Calculated properties

DFT-PBE run on B11 TiAu (P4/nmm) finished: cell parameter a = 3.347 Å, lattice constant c = 6.113 Å; vs experimental value: a = 3.33 Å (TiCu type (B11), room-temperature phase)
DFT-r2SCAN run on rhombohedral GaAg2Sr (R-3m, No. 166), calcium-for-strontium substitution (Ca(Sr)), Ca doping level: 25% finished: cell parameter a = 4.565 Å, lattice constant c = 15.91 Å, avg. dopant–NN distance (14 neighbors) = 3.487 Å, change in average atomic volume = -2.062 %